## m-HfO2, nearest-neighbor Ca(Hf)–F(i) pair, charge -3, atom: F with 2 Hf at 2.20 to 2.21 Å, 7 O at 2.35 to 2.73 Å and 1 Ca at 2.47 Å, part of the defect
PBEsol ΔSCF on r²SCAN geometries results
remark: such values missed their lab check, which had only other elements
core-level F 1s binding-energy shift (relative to F on O's site at charge +1): -2.45 eV

## 0.25 ML O(hcp)/Ru(0001)-(2×2), F atom (bonded to C) of intact adsorbed CF2, at a coverage of 0.99/nm²
RPBE ΔSCF on r²SCAN+rVV10 geometries results
remark: not checked against measurements; at best metastable, as a reacted form is lower
core-level F 1s binding-energy shift (relative to F bonded to C in gaseous CF2, after adding the adsorbate-free surface's work function): -4.44 eV

## bare (101) surface of anatase TiO2, F atom (in F3Si; bonded to Si; one of 2 alike) of reacted SiF4 (split into F3Si (on O and Ti) and F (on Ti)), at a coverage of 0.86/nm²
HSE06 ΔSCF on r²SCAN+rVV10 geometries results
remark: not checked against measurements; other products may be lower
core-level F 1s binding-energy shift (relative to F bonded to Si in gaseous SiF4): -2.04 eV